r²SCAN+rVV10 run on single Ru adatom on the W_0.75Ag_0.25 top layer of W(110) (remark: the added element's arrangement is assumed) finished: shortest distance to an W atom at the transition state of the lowest-barrier hop = 2.25 Å, saddle-point height over the outermost atom of the clean surface, lowest-energy hopping path = 1.58 Å, net Bader charge at the saddle point of the lowest-energy hopping path = -0.23 e, magnitude of the adatom's Hirshfeld spin moment at the transition state of the lowest-barrier hop = 1.48 μ_B